Computed values

| Crystal | Symmetry | System | Theory | Remark | Result |
|---|---|---|---|---|---|
| molybdenum mononitride (MoN) | Pnma | vacancy-mediated In diffusion, on the Mo site, paired with a V_Mo, axes b < c < a, rich limits from the pure elements or spontaneous vacancy formation, competing phases ignored | r²SCAN | this method missed its lab check; the perfect host can distort, which makes this less sure; a structure wasn't relaxed in its final electronic state; diffusion in real samples may be far faster | activation energy of diffusion with equilibrium vacancies (Mo-rich) 3.29 eV; activation energy of diffusion with equilibrium vacancies (N-rich) 2.27 eV |
| the aqueous cleavage of the Ge-Ge bond of Ge(GeH3)(OH)2-GeH3 (a cluster model of germanium) by water | - | 4 further explicit waters, in pure water, associative path | LC-ωPBE-D3(BJ)/SMD//B3LYP-D4 | this method missed its lab check; in ωB97M-V/SMD it lies below a neighboring minimum, so is no barrier from that side | Gibbs energy of the first transition state relative to the separated reactants (Ge-O forms and 2 H transfers, 25 °C) 93.7 kJ/mol; Gibbs energy of the second transition state relative to the separated reactants (Ge-Ge breaks, 25 °C) 146.1 kJ/mol; Gibbs energy of the third transition state relative to the separated reactants (H transfer, 25 °C) 142.9 kJ/mol |
| cubic gallium arsenide | - | Rh on the Ga site, lowest formation energy configuration for each q | HSE | - | relaxation volume (charge +1, Fermi level at the valence band top) -2.9 Å³; relaxation volume (charge +1, Fermi level at the conduction band bottom) 15.8 Å³; slope of the formation energy with tensile biaxial strain in the (001) plane (charge +1, Fermi level at the valence band top, minimum over orientations) -19 meV/%; slope of the formation energy with tensile biaxial strain in the (001) plane (charge +1, Fermi level at the valence band top, maximum over orientations) 32 meV/%; slope of the formation energy with tensile strain under uniaxial stress along [110] (charge +1, Fermi level at the valence band top, minimum over orientations) -45 meV/%; slope of the formation energy with tensile strain under uniaxial stress along [110] (charge +1, Fermi level at the valence band top, maximum over orientations) 26 meV/% |
| wurtzite zinc oxide | P6$_3$mc | Pt on the Zn site, charge 0, 2 unpaired electrons, off-site Pt relaxation, orientation-averaged | HSE06 (partly with r2SCAN force constants) + T-matrix and Boltzmann transport | the same calculation in r2SCAN missed its lab check; leaves out scattering by the defect's spin or reorientation | threshold defect concentration (lowering the lattice thermal conductivity at 300 K by 10%) 4.2e+18 cm⁻³; threshold defect concentration (lowering the lattice thermal conductivity at 300 K by 50%) 7.1e+19 cm⁻³ |
| ordered Hf$_{0.5}$Zr$_{0.5}$O$_2$ | Pc | interstitial N, spin magnetic moments of 1 and 0 μB in charge states -2 and -3, respectively | HSE | one charge is never the lowest (negative U); the same atoms are lower as another defect; the host also self-traps holes; such values missed their lab check | emission width at 0 K (hole capture at charge -3) 0.54 eV |
| fluorinated monoclinic HfO$_2$(001) surface with 7.6 bridging F atoms per nm² | - | intact adsorbed CO2, areal coverage of 0.95 per square nanometer | r2SCAN on r2SCAN+rVV10 geometries | one of several forms of this termination; the surface is metastable, as it has a lower form | shift of the vacuum level by the adsorbate (relative to the adsorbate-free surface) -0.34 eV |
| amorphous Ga-Zn oxide (Ga:Zn = 1:2) | - | Ga atom (bonded to 4 O at 1.80 to 1.88 Å), defect-free, quenched sample 6 | LAK on r2SCAN geometries | such values missed their lab check; a learned potential made the glass; the sign means little, as η is near 1 | quadrupole coupling C_Q of ⁷¹Ga -11.8 MHz |
| pristine m-WO$_3$(001) surface | - | band of the symmetric Mo-O stretch of O bonded to Mo and W (one mode per cell) at the reacting site after the step MoO2Cl2 → MoO2Cl* + Cl*, simulation cell of 1.1 nm² | GGA-PBEsol | the product may have lower forms | mean length of the stretching bonds 1.742 Å |
| cubic gallium phosphide | - | P-site vacancy paired with Cd on the Ga site, charge -2, atom: Cd with 3 P at 2.59 to 2.74 Å and 3 Ga at 2.74 to 3.19 Å, part of the defect | r2SCAN ΔSCF | such values missed their lab check, which had only other elements; one k-point can split like atoms by about 0.3 eV | core-level Cd 3d binding-energy shift (relative to Cd on Ga's site at charge -1) -0.08 eV; initial-state part of the Cd 3d shift (relative to Cd on Ga's site at charge -1) -0.07 eV; final-state (screening) part of the Cd 3d shift (relative to Cd on Ga's site at charge -1) -0.01 eV |
| amorphous In-Ga-Zn oxide (In:Ga:Zn = 1:3:6) | - | O atom (bonded to 2 Ga and 2 Zn; 3.73 Å from the defect) at an O vacancy (charge 0; the missing O was bonded to 1 In, 1 Ga and 2 Zn; nearest metals Zn at 1.6 Å, Zn at 1.7 Å, In at 2.2 Å, Ga at 2.4 Å and Zn at 2.8 Å) | LAK on r2SCAN geometries | such values missed their lab check; a learned potential made the glass | quadrupole coupling C_Q of ¹⁷O 4.23 MHz |
| aqueous scission of the Si-Si bond in SiH(OH)-Si by F⁻ together with NH$_4$⁺ on the edge of a 10-atom silicon cage terminated with H, a cluster model of Si (100) | - | with 3 extra water molecules treated explicitly, 1 mol L⁻¹ preassembled etchant, via an associative pathway | ωB97M-V/SMD//B3LYP-D4 | this method missed its lab check; B3LYP-D4 and ωB97M-V disagree, so the saddle may be misplaced | gas-phase electronic part of the Gibbs energy barrier at 25 °C -50.2 kJ/mol; continuum solvation part of the Gibbs energy barrier at 25 °C 26.3 kJ/mol; zero-point part of the Gibbs energy barrier at 25 °C 8.4 kJ/mol; thermal enthalpy part of the Gibbs energy barrier at 25 °C -0.4 kJ/mol; entropic (-TΔS) part of the Gibbs energy barrier at 25 °C 57.7 kJ/mol |
| wurtzite gallium nitride | P6$_3$mc | Cu on the Ga site, RTA at 300 K, 1×10^20 uncharged defects per cm³, each with 2 unpaired electrons | r2SCAN + T-matrix and Boltzmann transport | this method missed its lab check; leaves out scattering by the defect's spin or reorientation; rough, as its electronic state depends on the k-points | phonon frequency (below which 50% of the heat is carried) 2.5 THz; phonon mean free path (below which 50% of the heat is carried) 340 nm |